DFT results

Calculations on aqueous [Al(NH2OH)(H2O)5]³⁺ (octahedral, singlet, ligand bound by 1 O on N, protonated at amine N; ligand, in any protonation state: hydroxylamine) with B3LYP-D4/C-PCM with no outer waters yield a bond length from Al to the ligand's O on N of 1.834 Å, a shortest bond length from Al to water of 1.915 Å and a longest bond length from Al to water of 1.930 Å.